Calculated properties

[r2SCAN+rVV10] Rb2TeSe2 (Imm2): number of electrons in occupied 4p states per Rb atom = 6.0, DOS-weighted average of E − E_VBM over occupied Rb 4p states = -11.27 eV, number of electrons in occupied 5s states per Te atom = 1.9, DOS-weighted average of E − E_VBM over occupied Te 5s states = -11.05 eV, number of electrons in occupied 5p states per Te atom = 3.9, DOS-weighted average of E − E_VBM over occupied Te 5p states = -3.13 eV